Simulation summary

low-cristobalite SiO2(101) (single-silanol coverage: 4.9 nm⁻²), band of the O-H stretch of hydrogen-bonded OH bonded to Si (the lower in wavenumber of 2 such; one mode per cell) at the reacting site after the step O-H* + HfCp(NMe2)3 → O-Hf(C5H5)(NMe2)2* + HNMe2, 1.6 nm² supercell by rev-vdW-DF2 (remark: the product may have lower forms) → average length of the bonds undergoing the stretching vibration 1.041 Å
clean Si(111)-2×2 with adatoms, band of the Si-H stretch of SiH bonded to four Si (one mode per cell) at the reacting site after the step BH3(g) → BH2* + H* (at an adatom and the nearest rest atom (bare Si and bare Si)), 1.5 nm² supercell by PBEsol (remark: the product may have lower forms) → average length of the bonds undergoing the stretching vibration 1.512 Å